Relaxed structures from a DFT study of a Se vacancy near the interface of amorphous Al2O3 on monolayer WSe2

They can include metastable forms and reference structures, such as a clean host or a free molecule. Learned potentials proposed many of the starting structures, and made any amorphous part.

A periodic cell (Al64H8O100Se31W16, charge -1, net moment 1 μB), relaxed in r2SCAN+rVV10:
219
Lattice="13.1978 0 0 0 11.4296 0 0 0 19.3007" pbc="T T T"
Se 12.549 0.494 1.459
Se 0.98 9.071 1.534
Se 2.623 0.512 1.556
Se 5.927 0.528 1.602
Se 9.24 0.525 1.581
Se 0.92 3.362 1.611
Se 4.253 3.372 1.596
Se 7.56 3.396 1.601
Se 10.873 3.41 1.633
Se 2.602 6.216 1.577
Se 5.914 6.232 1.592
Se 12.489 6.232 1.593
Se 9.215 6.261 1.631
Se 4.269 9.096 1.582
Se 7.576 9.112 1.592
Se 10.864 9.152 1.574
W 12.433 2.293 3.215
W 2.587 2.403 3.244
W 2.613 8.127 3.235
W 5.916 8.145 3.246
W 12.515 8.163 3.218
W 0.915 10.987 3.155
W 10.978 11.119 3.209
W 5.913 2.433 3.268
W 9.221 2.437 3.251
W 0.942 5.286 3.251
W 4.249 5.283 3.256
W 7.562 5.296 3.277
W 10.871 5.295 3.293
W 9.233 8.183 3.255
W 4.258 10.998 3.251
W 7.588 11.013 3.266
Se 2.52 0.502 4.886
Se 5.913 0.526 4.927
Se 9.317 0.549 4.911
Se 0.881 3.3 4.875
Se 10.884 3.31 4.94
Se 4.233 3.371 4.919
Se 7.573 3.381 4.933
Se 2.591 6.225 4.921
Se 5.898 6.245 4.922
Se 9.223 6.282 4.923
Se 12.518 6.268 4.925
Se 0.933 9.132 4.868
Se 4.253 9.092 4.908
Se 7.578 9.098 4.901
Se 10.927 9.212 4.883
H 1.302 11.038 6.99
H 0.777 8.096 7.077
H 9.003 6.208 7.386
H 6.824 8.898 7.438
O 8.897 10.105 7.634
O 11.986 0.782 7.664
O 6.251 9.621 7.74
O 0.996 10.583 7.787
O 0.701 7.655 7.944
O 1.011 2.556 7.963
O 8.913 5.446 7.966
O 3.636 7.602 8.082
O 8.664 1.184 8.245
O 6.311 6.173 8.175
Al 10.366 1.227 8.322
O 6.493 3.478 8.294
O 11.577 9.062 8.264
Al 7.553 10.978 8.339
O 3.801 2.026 8.418
O 11.528 5.893 8.401
O 6.246 0.758 8.463
Al 12.634 2.29 8.481
O 10.993 2.989 8.478
Al 4.715 9.035 8.461
Al 12.459 10.655 8.497
O 3.804 4.849 8.558
O 3.72 10.468 8.628
Al 4.816 3.437 8.716
Al 12.227 7.417 8.675
Al 7.383 4.995 8.827
Al 10.303 4.712 8.899
Al 4.802 6.421 8.889
Al 9.972 9.632 8.858
Al 4.613 0.542 9.008
Al 7.546 2.262 9.042
Al 2.126 7.437 8.978
Al 2.164 2.151 9.131
Al 1.912 10.414 9.358
O 8.726 3.694 9.53
O 10.829 11.236 9.539
O 5.346 8.114 9.79
O 1.72 5.982 9.856
O 9.397 8.393 9.921
O 2.153 0.603 10.04
O 0.163 10.179 9.965
O 7.825 10.578 10.113
O 12.698 1.849 10.246
Al 3.031 4.772 10.223
O 2.329 8.781 10.167
O 12.643 7.494 10.449
O 1.982 3.308 10.495
O 4.773 3.469 10.54
O 4.578 0.721 10.75
O 7.224 1.853 10.716
O 7.059 5.088 10.671
O 10.078 5.536 10.663
O 4.375 6.015 10.663
Al 0.409 6.079 11.112
Al 8.049 9.051 11.094
Al 11.473 0.805 11.153
Al 8.661 4.441 11.24
O 12.708 4.523 11.256
Al 10.221 7.359 11.27
Al 12.639 9.335 11.366
Al 8.029 0.367 11.454
Al 0.407 2.891 11.539
Al 5.22 7.735 11.473
Al 5.618 1.904 11.589
Al 5.49 4.82 11.599
Al 2.996 0.704 11.674
O 9.741 0.971 11.657
O 8.572 7.524 11.937
O 10.966 8.953 11.855
Al 2.466 8.765 11.961
O 6.388 8.983 11.991
O 9.902 3.513 12.157
Al 11.166 4.781 12.171
O 12.214 10.959 12.191
O 3.068 10.447 12.393
O 1.454 6.278 12.465
O 0.784 8.934 12.515
O 8.529 10.158 12.507
O 6.528 0.481 12.584
O 1.362 1.119 12.558
O 5.909 6.437 12.635
O 3.845 7.882 12.608
O 12.033 1.935 12.658
O 6.079 3.376 12.679
O 11.141 6.534 12.651
O 3.797 1.973 12.815
O 3.978 4.856 13.034
O 1.269 3.558 13.089
O 8.217 5.176 13.126
Al 7.585 6.821 13.125
Al 10.241 10.035 13.143
Al 10.069 1.979 13.221
Al 13.01 0.593 13.472
Al 6.844 9.733 13.576
Al 2.091 5.211 13.709
O 8.207 2.264 13.769
O 11.684 4.357 13.823
Al 4.469 6.563 13.794
Al 2.228 2.055 13.913
Al 4.687 3.306 13.935
Al 7.465 3.854 13.966
O 10.302 0.134 14.066
Al 3.419 10.458 14.126
Al 6.993 1.066 14.166
Al 11.262 7.146 14.283
O 7.372 8.099 14.335
Al 0.647 9.05 14.26
Al 13.15 3.646 14.39
O 10.4 8.742 14.434
O 5.048 10.031 14.609
O 13.167 10.631 14.697
O 3.028 6.304 14.817
O 2.346 9.182 14.827
O 7.409 10.922 14.799
O 2.812 0.539 14.87
O 5.622 1.881 14.944
O 0.434 1.957 14.865
O 6.022 4.391 14.883
O 12.868 7.735 14.932
O 10.455 2.39 14.978
O 3.152 3.285 14.971
O 0.881 5.01 15.048
Al 10.674 4.132 15.312
O 5.311 7.044 15.448
O 10.542 6.012 15.451
Al 10.125 0.732 15.75
O 8.823 4.237 15.849
Al 7.033 7.713 16.077
O 12.271 3.704 16.227
Al 10.034 9.021 16.176
Al 3.862 6.517 16.335
O 8.41 1.277 16.372
Al 5.244 10.218 16.389
O 11.737 0.624 16.547
Al 12.88 10.669 16.537
Al 2.698 0.595 16.647
Al 6.083 4.778 16.586
O 8.875 7.782 16.558
Al 2.505 9.041 16.647
O 9.408 10.566 16.575
Al 7.71 10.979 16.551
Al 5.553 1.834 16.716
Al 12.988 1.956 16.666
Al 3.095 3.558 16.73
Al 0.357 4.902 16.721
Al 9.116 6.009 16.654
Al 12.867 7.902 16.765
O 6.655 9.288 16.817
O 7.237 6.054 16.879
O 11.636 9.163 16.899
Al 8.414 2.893 16.993
O 4.307 4.885 16.998
O 0.825 9.263 16.988
O 3.549 10.459 16.953
O 6.069 0.22 17.084
O 0.996 0.581 17.075
O 3.806 1.948 17.172
O 6.612 3.18 17.27
O 1.486 3.685 17.332
O 3.204 7.682 17.355
O 13.052 6.364 17.462
O 9.995 5.511 18.088
O 9.692 2.928 18.165
H 10.885 5.867 18.196
O 12.333 2.31 18.387
H 11.347 2.498 18.391
H 9.89 3.881 18.358
H 12.799 2.882 19.02

A periodic cell (Al64H8O100Se31W16), relaxed in r2SCAN+rVV10:
219
Lattice="13.1978 0 0 0 11.4296 0 0 0 19.3007" pbc="T T T"
Se 12.557 0.537 1.452
Se 2.629 0.536 1.578
Se 5.953 0.558 1.607
Se 9.272 0.551 1.58
Se 0.965 3.406 1.6
Se 4.301 3.408 1.598
Se 7.611 3.419 1.612
Se 10.934 3.427 1.65
Se 2.637 6.264 1.581
Se 5.954 6.263 1.595
Se 9.252 6.284 1.63
Se 12.53 6.268 1.592
Se 4.299 9.134 1.588
Se 7.606 9.138 1.589
Se 1.008 9.154 1.564
Se 10.89 9.167 1.556
W 12.558 2.322 3.221
W 2.624 2.447 3.245
W 2.647 8.174 3.243
W 5.949 8.177 3.249
W 12.539 8.204 3.219
W 0.896 11.09 3.194
W 11.009 11.09 3.191
W 5.956 2.461 3.274
W 9.278 2.45 3.258
W 0.982 5.322 3.258
W 4.287 5.32 3.259
W 7.604 5.324 3.282
W 10.915 5.331 3.294
W 9.265 8.209 3.257
W 4.287 11.032 3.263
W 7.618 11.036 3.266
Se 2.555 0.557 4.901
Se 5.95 0.556 4.933
Se 9.358 0.551 4.898
Se 0.954 3.35 4.897
Se 10.957 3.336 4.922
Se 4.278 3.408 4.922
Se 7.624 3.404 4.937
Se 2.63 6.268 4.925
Se 5.937 6.276 4.927
Se 9.262 6.307 4.928
Se 12.556 6.307 4.929
Se 4.288 9.125 4.918
Se 7.609 9.125 4.907
Se 0.957 9.187 4.864
Se 10.952 9.222 4.891
H 1.271 11.089 7.023
H 0.752 8.172 7.122
H 8.992 6.257 7.451
H 6.816 8.84 7.516
O 8.884 10.088 7.622
O 11.967 0.775 7.659
O 6.24 9.589 7.742
O 0.975 10.575 7.784
O 1 2.525 7.944
O 0.686 7.657 7.944
O 8.898 5.448 7.962
O 3.622 7.592 8.077
O 8.653 1.174 8.223
O 6.294 6.162 8.162
Al 10.354 1.224 8.337
O 6.48 3.465 8.279
O 11.561 9.057 8.255
Al 7.54 10.961 8.335
O 6.231 0.736 8.445
O 3.789 2.013 8.405
O 11.511 5.891 8.378
Al 12.623 2.28 8.481
O 10.984 2.987 8.468
Al 4.697 9.023 8.474
Al 12.437 10.651 8.508
O 3.79 4.834 8.55
O 3.702 10.458 8.616
Al 4.804 3.424 8.716
Al 12.209 7.412 8.679
Al 7.367 4.984 8.822
Al 10.292 4.71 8.897
Al 4.788 6.408 8.889
Al 9.954 9.624 8.86
Al 4.6 0.529 9.001
Al 7.537 2.252 9.03
Al 2.113 7.43 8.978
Al 2.153 2.139 9.124
Al 1.894 10.403 9.363
O 8.715 3.684 9.516
O 10.814 11.228 9.538
O 1.694 5.972 9.84
O 5.333 8.093 9.792
O 9.388 8.376 9.915
O 2.139 0.594 10.035
O 0.148 10.162 9.964
O 7.827 10.564 10.104
O 12.685 1.836 10.24
Al 3.005 4.766 10.211
O 2.32 8.771 10.165
O 1.964 3.299 10.482
O 4.768 3.448 10.534
O 12.619 7.479 10.45
O 4.565 0.705 10.741
O 7.213 1.837 10.7
O 7.044 5.074 10.663
O 10.07 5.524 10.655
O 4.352 5.996 10.658
Al 0.393 6.066 11.111
Al 8.043 9.037 11.096
Al 11.462 0.798 11.161
Al 8.652 4.432 11.23
O 12.696 4.51 11.255
Al 10.215 7.347 11.269
Al 8.02 0.355 11.449
Al 12.625 9.324 11.371
Al 0.396 2.877 11.539
Al 5.214 7.729 11.479
Al 5.607 1.89 11.575
Al 5.47 4.809 11.591
Al 2.985 0.691 11.67
O 9.729 0.963 11.656
O 8.564 7.51 11.934
O 10.951 8.943 11.853
Al 2.455 8.749 11.962
O 6.381 8.976 11.99
O 9.888 3.501 12.152
Al 11.155 4.766 12.173
O 12.204 10.949 12.19
O 3.055 10.434 12.389
O 1.453 6.265 12.453
O 0.772 8.919 12.513
O 8.518 10.148 12.505
O 6.517 0.475 12.573
O 1.349 1.111 12.551
O 5.901 6.425 12.629
O 3.837 7.871 12.61
O 12.022 1.925 12.653
O 6.065 3.361 12.668
O 11.131 6.519 12.651
O 3.784 1.961 12.809
O 3.972 4.843 13.032
O 1.26 3.547 13.085
O 8.207 5.16 13.121
Al 7.578 6.807 13.125
Al 10.23 10.023 13.145
Al 10.057 1.969 13.224
Al 13 0.582 13.47
Al 6.839 9.719 13.579
Al 2.086 5.202 13.704
O 8.196 2.253 13.779
O 11.671 4.343 13.825
Al 4.464 6.55 13.794
Al 2.217 2.044 13.908
Al 4.67 3.291 13.932
Al 7.429 3.833 13.924
O 10.292 0.124 14.063
Al 3.411 10.447 14.121
Al 6.974 1.054 14.157
Al 11.257 7.133 14.284
O 7.368 8.087 14.335
Al 0.64 9.039 14.258
Al 13.143 3.638 14.386
O 10.395 8.73 14.433
O 5.041 10.021 14.606
O 13.158 10.62 14.697
O 3.023 6.291 14.818
O 2.338 9.172 14.825
O 7.399 10.919 14.797
O 2.799 0.528 14.864
O 0.417 1.945 14.861
O 5.607 1.869 14.94
O 6.018 4.376 14.877
O 12.864 7.724 14.932
O 10.451 2.377 14.984
O 3.138 3.273 14.97
O 0.872 5.003 15.041
Al 10.669 4.123 15.319
O 5.31 7.029 15.446
O 10.551 6.006 15.465
Al 10.112 0.715 15.749
O 8.854 4.234 15.9
Al 7.031 7.699 16.079
O 12.272 3.694 16.233
Al 10.027 9.005 16.174
Al 3.861 6.506 16.334
O 8.417 1.266 16.4
Al 5.236 10.209 16.386
Al 12.87 10.652 16.533
Al 7.703 10.97 16.55
Al 2.687 0.589 16.639
O 11.721 0.601 16.555
Al 6.085 4.766 16.578
O 8.87 7.769 16.564
Al 2.499 9.03 16.642
O 9.398 10.548 16.57
Al 5.545 1.826 16.711
Al 12.957 1.934 16.65
Al 3.093 3.556 16.729
Al 0.359 4.902 16.715
Al 9.121 5.996 16.671
Al 12.86 7.889 16.76
O 6.647 9.278 16.817
O 7.235 6.042 16.888
O 11.629 9.15 16.903
Al 8.418 2.885 17.012
O 4.311 4.875 16.998
O 0.819 9.25 16.994
O 3.539 10.453 16.952
O 6.061 0.211 17.085
O 0.983 0.578 17.076
O 3.796 1.94 17.173
O 6.61 3.169 17.271
O 1.498 3.718 17.359
O 3.203 7.673 17.355
O 13.039 6.354 17.471
O 10.013 5.529 18.118
O 9.678 2.934 18.215
H 10.922 5.854 18.158
O 12.3 2.302 18.386
H 11.308 2.496 18.362
H 9.881 3.893 18.378
H 12.747 2.975 18.921

A periodic cell (Al64H8O100Se31W16, charge -2), relaxed in r2SCAN+rVV10:
219
Lattice="13.1978 0 0 0 11.4296 0 0 0 19.3007" pbc="T T T"
Se 12.596 0.387 1.441
Se 2.687 0.413 1.536
Se 1.032 8.963 1.53
Se 5.969 0.438 1.603
Se 9.257 0.449 1.573
Se 0.932 3.241 1.639
Se 4.287 3.287 1.584
Se 7.583 3.318 1.594
Se 10.892 3.327 1.637
Se 2.638 6.117 1.575
Se 5.953 6.147 1.596
Se 12.526 6.134 1.595
Se 9.258 6.178 1.64
Se 4.317 8.999 1.582
Se 7.624 9.027 1.602
Se 10.912 9.077 1.595
W 0.988 10.899 3.118
W 12.379 2.15 3.233
W 2.649 2.285 3.233
W 0.979 5.188 3.25
W 2.66 8.027 3.232
W 12.581 8.062 3.217
W 4.302 10.905 3.246
W 10.989 11.12 3.217
W 5.941 2.353 3.263
W 9.23 2.362 3.251
W 4.284 5.19 3.255
W 7.598 5.209 3.279
W 10.907 5.204 3.3
W 5.961 8.058 3.251
W 9.277 8.097 3.261
W 7.628 10.935 3.272
Se 0.899 3.17 4.846
Se 2.557 0.401 4.882
Se 5.946 0.445 4.925
Se 9.336 0.492 4.937
Se 4.263 3.279 4.918
Se 7.592 3.299 4.936
Se 2.625 6.127 4.923
Se 5.932 6.154 4.921
Se 9.263 6.197 4.926
Se 12.564 6.173 4.928
Se 4.295 9.001 4.908
Se 7.624 9.014 4.906
Se 0.984 9.06 4.86
Se 10.983 9.156 4.861
Se 10.888 3.221 4.964
H 0.781 8.057 7.044
H 1.303 11.002 6.956
H 8.992 6.184 7.337
H 6.804 8.985 7.321
O 8.894 10.14 7.644
O 11.987 0.805 7.667
O 6.245 9.667 7.729
O 0.994 10.601 7.782
O 0.695 7.669 7.94
O 0.999 2.604 7.983
O 8.905 5.468 7.976
O 3.627 7.626 8.082
O 6.303 6.198 8.187
O 8.654 1.21 8.26
Al 10.357 1.244 8.3
O 6.486 3.506 8.306
O 11.572 9.081 8.273
Al 7.545 11.009 8.339
O 3.791 2.053 8.427
O 11.524 5.908 8.421
Al 4.715 9.06 8.44
O 6.239 0.793 8.479
Al 12.622 2.316 8.482
O 10.98 3.007 8.485
Al 12.459 10.674 8.485
O 3.795 4.877 8.563
O 3.717 10.491 8.635
Al 4.806 3.465 8.711
Al 12.224 7.435 8.668
Al 7.376 5.021 8.833
Al 10.292 4.729 8.901
Al 4.792 6.449 8.888
Al 9.969 9.655 8.857
Al 4.606 0.568 9.011
Al 2.117 7.458 8.974
Al 2.155 2.178 9.136
Al 7.535 2.287 9.051
Al 1.909 10.438 9.35
O 8.717 3.719 9.543
O 10.822 11.261 9.538
O 5.335 8.149 9.785
O 1.722 6.006 9.867
O 9.388 8.423 9.925
O 2.146 0.627 10.04
O 0.158 10.211 9.963
O 7.806 10.607 10.118
Al 3.034 4.793 10.231
O 2.316 8.804 10.165
O 12.69 1.876 10.251
O 12.645 7.522 10.447
O 1.979 3.331 10.506
O 4.758 3.503 10.542
O 7.214 1.883 10.728
O 7.052 5.118 10.679
O 10.066 5.561 10.671
O 4.374 6.046 10.666
O 4.571 0.75 10.755
Al 11.463 0.827 11.144
Al 0.404 6.105 11.112
Al 8.036 9.078 11.09
Al 8.649 4.464 11.249
O 12.701 4.551 11.257
Al 10.209 7.385 11.268
Al 12.632 9.361 11.359
Al 8.018 0.394 11.456
Al 0.399 2.918 11.539
Al 5.207 7.758 11.465
Al 5.609 1.934 11.599
Al 5.487 4.845 11.605
Al 2.987 0.732 11.673
O 9.732 0.994 11.658
O 8.561 7.553 11.937
O 10.96 8.976 11.854
Al 2.455 8.796 11.957
O 6.376 9.007 11.989
O 9.895 3.54 12.162
Al 11.158 4.81 12.169
O 12.201 10.985 12.19
O 3.058 10.475 12.393
O 1.435 6.305 12.474
O 0.774 8.963 12.515
O 8.52 10.182 12.505
O 6.519 0.501 12.592
O 1.353 1.145 12.559
O 5.897 6.465 12.638
O 11.133 6.562 12.649
O 3.833 7.91 12.604
O 12.022 1.959 12.661
O 6.07 3.404 12.686
O 3.788 1.998 12.817
O 3.965 4.885 13.034
O 1.258 3.584 13.091
O 8.209 5.207 13.13
Al 7.572 6.849 13.122
Al 10.234 10.063 13.139
Al 10.061 2.002 13.217
Al 13 0.619 13.471
Al 6.831 9.765 13.569
Al 2.077 5.236 13.712
O 8.2 2.29 13.758
O 11.677 4.386 13.821
Al 4.454 6.592 13.79
Al 2.221 2.082 13.915
Al 4.687 3.336 13.938
Al 7.494 3.893 14.02
O 10.291 0.159 14.068
Al 3.406 10.484 14.127
Al 6.992 1.094 14.173
Al 11.246 7.174 14.281
O 7.358 8.127 14.332
Al 0.634 9.076 14.261
Al 13.141 3.67 14.394
O 10.385 8.77 14.433
O 5.035 10.056 14.608
O 13.155 10.658 14.695
O 3.013 6.334 14.814
O 2.333 9.209 14.827
O 7.397 10.942 14.798
O 2.804 0.565 14.872
O 5.617 1.907 14.948
O 0.43 1.983 14.865
O 6.01 4.42 14.889
O 12.851 7.762 14.931
O 10.441 2.417 14.974
O 3.148 3.312 14.969
O 0.872 5.032 15.054
Al 10.664 4.155 15.309
O 10.51 6.031 15.432
O 5.293 7.076 15.446
Al 10.117 0.765 15.752
O 8.771 4.249 15.799
Al 7.015 7.742 16.071
O 12.254 3.727 16.221
Al 10.021 9.054 16.176
O 8.382 1.304 16.345
Al 3.845 6.544 16.332
Al 5.232 10.242 16.388
O 11.733 0.66 16.541
Al 12.869 10.701 16.538
Al 6.062 4.804 16.592
Al 9.091 6.039 16.636
O 8.862 7.812 16.552
Al 2.491 9.068 16.65
O 9.398 10.6 16.578
Al 7.697 11.004 16.55
Al 2.691 0.617 16.651
Al 5.541 1.857 16.718
Al 12.996 1.99 16.676
Al 3.082 3.579 16.729
Al 0.339 4.919 16.727
Al 12.855 7.931 16.768
O 6.644 9.313 16.815
O 7.221 6.082 16.864
O 11.624 9.193 16.892
Al 8.391 2.914 16.981
O 4.287 4.912 16.996
O 0.811 9.291 16.982
O 3.54 10.482 16.95
O 6.056 0.243 17.081
O 0.99 0.599 17.07
O 3.796 1.971 17.169
O 6.595 3.207 17.27
O 1.464 3.681 17.31
O 3.188 7.706 17.351
O 13.048 6.391 17.452
O 9.959 5.497 18.049
O 9.687 2.926 18.12
H 9.886 3.867 18.349
H 10.808 5.904 18.256
O 12.377 2.34 18.39
H 11.398 2.503 18.454
H 12.874 2.771 19.112

A periodic cell (Al64H8O100Se31W16), relaxed in HSE06+D3(BJ):
219
Lattice="13.1978 0 0 0 11.4296 0 0 0 19.3007" pbc="T T T"
Se 10.297 0.622 1.471
Se 0.388 0.574 1.624
Se 3.697 0.599 1.636
Se 7.016 0.594 1.61
Se 2.037 3.463 1.632
Se 5.352 3.459 1.636
Se 8.672 3.465 1.635
Se 0.365 6.318 1.649
Se 3.693 6.306 1.624
Se 7.012 6.316 1.633
Se 2.039 9.169 1.633
Se 5.347 9.178 1.627
Se 8.64 9.214 1.597
Se 11.947 9.215 1.603
Se 11.894 3.492 1.677
Se 10.289 6.339 1.668
W 10.284 2.388 3.235
W 8.75 11.149 3.205
W 11.84 11.146 3.211
W 0.373 2.499 3.272
W 3.692 2.507 3.287
W 7.026 2.498 3.273
W 2.034 5.368 3.285
W 5.354 5.369 3.284
W 8.654 5.366 3.305
W 11.922 5.38 3.325
W 0.374 8.238 3.282
W 3.699 8.209 3.273
W 7.006 8.239 3.272
W 10.293 8.277 3.263
W 2.043 11.073 3.284
W 5.363 11.081 3.284
Se 0.315 0.6 4.884
Se 3.701 0.606 4.94
Se 7.097 0.6 4.902
Se 8.691 3.386 4.929
Se 11.89 3.38 4.926
Se 2.025 3.457 4.932
Se 5.364 3.452 4.929
Se 3.694 6.306 4.933
Se 7.003 6.332 4.938
Se 10.282 6.378 4.942
Se 2.046 9.158 4.918
Se 5.346 9.172 4.924
Se 8.681 9.267 4.887
Se 11.894 9.279 4.905
Se 0.384 6.325 4.951
H 1.517 8.136 7.11
H 1.788 11.238 7.134
H 9.595 6.28 7.426
O 12.37 0.682 7.711
H 7.499 8.593 7.719
O 7.018 9.43 7.793
O 9.775 10.352 7.777
O 1.544 10.608 7.819
O 1.457 2.257 7.917
O 9.512 5.49 7.958
O 1.404 7.71 7.971
Al 10.683 0.465 8.142
O 4.286 7.565 8.095
O 9.167 1.217 8.22
O 6.935 6.193 8.164
O 6.686 0.528 8.329
O 7.129 3.457 8.322
O 12.069 6.124 8.348
O 12.219 9.063 8.335
O 4.348 1.997 8.394
O 11.753 3.353 8.383
Al 8.092 10.953 8.376
Al 13.031 2.256 8.466
O 4.456 4.793 8.519
Al 5.371 8.996 8.476
O 4.287 10.371 8.599
Al 13.069 10.659 8.605
Al 5.436 3.357 8.699
Al 12.949 7.481 8.713
Al 10.986 4.839 8.846
Al 8 5.021 8.83
Al 5.423 6.37 8.892
Al 5.117 0.479 8.984
Al 2.798 7.399 9.024
Al 10.645 9.498 9.041
Al 2.677 2.074 9.069
Al 8.313 2.404 9.111
Al 2.517 10.35 9.369
O 9.37 3.764 9.552
O 11.419 11.081 9.672
O 2.359 5.917 9.831
O 5.966 8.081 9.82
O 9.844 8.269 9.889
O 2.776 0.546 10.013
O 0.794 10.162 10.032
O 8.438 10.54 10.107
O 0.019 1.791 10.23
Al 3.654 4.682 10.169
O 2.953 8.739 10.2
O 2.529 3.257 10.407
O 5.346 3.431 10.52
O 0.19 7.49 10.463
O 7.799 1.79 10.646
O 4.965 5.964 10.639
O 5.163 0.678 10.726
O 7.654 5.076 10.668
O 10.704 5.564 10.661
Al 1.072 6.035 11.109
Al 8.614 9.022 11.124
Al 12.024 0.784 11.165
Al 9.29 4.495 11.245
O 0.126 4.513 11.256
Al 10.767 7.311 11.286
Al 8.624 0.339 11.445
Al 0.053 9.266 11.375
Al 6.206 1.862 11.537
Al 0.971 2.853 11.492
Al 5.819 7.726 11.494
Al 6.072 4.796 11.574
Al 3.588 0.662 11.655
O 10.306 0.987 11.655
O 11.533 8.911 11.711
O 9.156 7.513 11.98
Al 3.063 8.727 11.988
O 6.98 8.98 12.009
O 10.502 3.532 12.164
Al 11.791 4.774 12.168
O 12.701 10.887 12.246
O 3.671 10.413 12.389
O 7.128 0.478 12.549
O 1.94 1.063 12.53
O 2.101 6.251 12.46
O 1.384 8.918 12.537
O 9.15 10.149 12.484
O 12.625 1.899 12.64
O 6.664 3.333 12.629
O 6.501 6.416 12.62
O 11.75 6.527 12.646
O 4.45 7.852 12.619
O 4.377 1.94 12.783
O 1.869 3.511 13.045
O 4.591 4.818 13.01
O 8.797 5.16 13.109
Al 8.159 6.8 13.144
Al 10.91 10.065 13.065
Al 10.656 1.981 13.219
Al 0.395 0.567 13.463
Al 7.445 9.716 13.589
Al 2.714 5.162 13.691
O 8.798 2.257 13.769
O 12.297 4.337 13.816
Al 5.072 6.52 13.785
Al 2.814 2.02 13.87
Al 5.269 3.265 13.897
Al 8.008 3.816 13.862
O 10.883 0.143 14.041
Al 7.578 1.058 14.127
Al 4.027 10.444 14.114
Al 11.89 7.137 14.27
O 7.964 8.093 14.331
Al 1.262 9.041 14.273
Al 0.565 3.613 14.354
O 11.061 8.756 14.363
O 5.659 10.029 14.593
O 0.58 10.617 14.688
O 3.412 0.523 14.84
O 1.024 1.925 14.832
O 6.629 4.365 14.835
O 3.646 6.249 14.812
O 2.962 9.168 14.819
O 8.005 10.933 14.778
O 6.216 1.87 14.91
O 3.74 3.261 14.93
O 0.294 7.716 14.92
O 11.062 2.382 14.971
O 1.49 4.97 15.01
Al 11.298 4.124 15.309
O 11.188 6.011 15.446
O 5.929 7.008 15.425
Al 10.725 0.715 15.722
O 9.508 4.246 15.91
Al 7.652 7.705 16.067
Al 10.655 9.013 16.103
O 12.9 3.671 16.224
Al 4.487 6.495 16.319
O 9.053 1.267 16.405
Al 5.86 10.223 16.365
O 12.336 0.587 16.522
Al 6.718 4.77 16.53
O 9.5 7.773 16.499
O 10.015 10.542 16.524
Al 0.289 10.643 16.511
Al 8.327 10.981 16.524
Al 3.306 0.594 16.608
Al 0.368 1.914 16.621
Al 9.75 6.001 16.643
Al 3.123 9.032 16.631
Al 6.175 1.837 16.68
Al 3.72 3.556 16.688
Al 0.985 4.887 16.686
Al 0.278 7.88 16.74
O 7.862 6.049 16.849
O 7.265 9.286 16.798
O 12.247 9.143 16.864
O 4.161 10.459 16.927
O 1.603 0.573 17.046
Al 9.066 2.892 17
O 4.946 4.864 16.966
O 1.437 9.241 16.972
O 6.686 0.223 17.059
O 4.422 1.942 17.134
O 7.247 3.175 17.229
O 2.143 3.737 17.337
O 3.836 7.676 17.325
O 0.469 6.343 17.433
O 10.609 5.557 18.109
O 10.322 2.943 18.21
H 11.515 5.874 18.155
O 12.937 2.237 18.381
H 11.957 2.46 18.372
H 10.512 3.899 18.366
H 0.197 2.873 18.939
